Compound	Space group	Theory	Result
NbRuRhPt	Pmmm	r²SCAN	niobium electric field gradient (EFG) asymmetry parameter 0.32; ruthenium electric field gradient (EFG) asymmetry parameter 0.04
HfPd4Au5	#2	r²SCAN	hafnium electric field gradient (EFG) asymmetry parameter 0.44
CoNi2Pt3	#65	r²SCAN	cobalt electric field gradient (EFG) asymmetry parameter 0.15
La2YAu3	Cmmm	r²SCAN	lanthanum electric field gradient (EFG) asymmetry parameter 0.27
FrAuBr3	#139	r2SCAN+rVV10	francium electric field gradient (EFG) asymmetry parameter 0.00
CaPt2Ge	#63	r²SCAN	germanium electric field gradient (EFG) asymmetry parameter 0.38
Li5MgAu6	#10	r²SCAN	magnesium electric field gradient (EFG) asymmetry parameter 0.20
TlHgIBr2	#11	r2SCAN+rVV10	thallium electric field gradient (EFG) asymmetry parameter 0.48; principal component of the electric field gradient at the mercury site -29.1 ×10²¹ V/m²; mercury electric field gradient (EFG) asymmetry parameter 0.64; absolute value of eQV_zz/h at the mercury nucleus 272 MHz; highest-frequency Hg NQR line 145 MHz
MgHfAu4	#12	r²SCAN	hafnium electric field gradient (EFG) asymmetry parameter 0.79
Ag2ZnAuF6	#2	r²SCAN	silver electric field gradient (EFG) asymmetry parameter 0.13
Hf4NiIr3	I4/mmm	r²SCAN	hafnium electric field gradient (EFG) asymmetry parameter 0.27; principal component of the electric field gradient at the nickel site -0.20 ×10²¹ V/m²
WNiRhPt3	#63	r²SCAN	tungsten electric field gradient (EFG) asymmetry parameter 0.67
Ca2FePt2	#71	r²SCAN	iron electric field gradient (EFG) asymmetry parameter 0.16
WPt6Cu5	#65	r²SCAN	tungsten electric field gradient (EFG) asymmetry parameter 0.24
NiAu2GaO6	#15	r2SCAN+U	nickel electric field gradient (EFG) asymmetry parameter 0.24; principal component of the electric field gradient at the gold site 11.5 ×10²¹ V/m²; gold electric field gradient (EFG) asymmetry parameter 0.72
AgAu2Zn6	C2/m	r²SCAN	silver electric field gradient (EFG) asymmetry parameter 0.25; principal component of the electric field gradient at the gold site -6.76 ×10²¹ V/m²; gold electric field gradient (EFG) asymmetry parameter 0.10; absolute value of eQV_zz/h at the gold nucleus 89.4 MHz; highest-frequency Au NQR line 44.8 MHz
PdPtCu2	#123	r²SCAN	copper electric field gradient (EFG) asymmetry parameter 0.10
Sr6MgAu	#38	r²SCAN	magnesium electric field gradient (EFG) asymmetry parameter 0.20; principal component of the electric field gradient at the gold site 11.8 ×10²¹ V/m²; gold electric field gradient (EFG) asymmetry parameter 0.00
BaCa4Zn	#123	r²SCAN	barium electric field gradient (EFG) asymmetry parameter 0.00; zinc electric field gradient (EFG) asymmetry parameter 0.00
TiCu3Au4	#51	r²SCAN	titanium electric field gradient (EFG) asymmetry parameter 0.27
KTlHgSe2	#49	r2SCAN+rVV10	thallium electric field gradient (EFG) asymmetry parameter 0.05
LaPt2Zn4	P42/mnm	r²SCAN	lanthanum electric field gradient (EFG) asymmetry parameter 0.06; principal component of the electric field gradient at the platinum site 34.5 ×10²¹ V/m²; platinum electric field gradient (EFG) asymmetry parameter 0.09
V2RuPt8	#12	r²SCAN	vanadium electric field gradient (EFG) asymmetry parameter 0.06; ruthenium electric field gradient (EFG) asymmetry parameter 0.37
PdPt5B3	#12	r²SCAN	palladium electric field gradient (EFG) asymmetry parameter 0.80